Calculations on ordered Y3Hf0.5Ti0.5O in Pmma, no. 51 (superlattice with 2/2 periodicity) with BEEF-vdW yield a DOS near EF (about ±0.4 eV) of 1.170 states/eV per atom.
With PET-OMat-S (machine-learned potential), we obtain for ordered BaAg2ZnSi0.5Ge0.5 in Pmm2, no. 25 (superlattice with 1/1 periodicity) (remark: doubtful: it relaxed to a cell whose proportions differ from the given one's by over 8%) a Hill shear modulus of 14.53 GPa, a Young's modulus E in the Hill approximation of 39.78 GPa, a νH of 0.369, a polycrystalline P-wave velocity of 3.260 km/s, a vt (polycrystal) of 1.487 km/s and a Debye temperature (elastic) of 173.8 K.
Calculations on Hf2TaWSi2 in Pmn21 (2 + 2 superlattice) with r2SCAN yield a power reflection coefficient at 589 nm of 53.04 %, a refractive index at a wavelength of 589 nm of 3.651, a refractive index at a wavelength of 193 nm of 1.987 and an extinction coefficient κ (λ = 193 nm) of 2.073.
With PET-OMAD-S (machine-learned potential), we obtain for GaPd4ZnZr2 in P-3m1, no. 164 (superlattice with 1/1 periodicity) a volume per atom of 16.7 Å³ per atom.
Calculations on AlGaGeLaZn in P4mm, no. 99 (superlattice with 1/1 periodicity) with MS1 yield a DOS near EF (about ±0.4 eV) of 0.428 states/eV per atom.
Calculations on NbPtTa in Fmmm, no. 69 with PBEsol yield a calculated electronic band gap of 0.00 eV.
With PBEsol, we obtain for AuNi4 in Immm, no. 71 a volume per atom of 11.8 Å³ per atom.
With AM05, we obtain for CuInPdZr in P42/mmc, no. 131 a DOS near EF (about ±0.4 eV) of 0.441 states/eV per atom.